Computed values

Formula	Space group	Case	Theory	Mean outward shift of the defect site's first shell of neighbours [Å]	Largest shift of a host atom [Å]
Rh2PtSn	P4/mmm	neutral point defect Pt_Rh, supercell size: 32 atoms	r2SCAN meta-GGA	0.013	0.032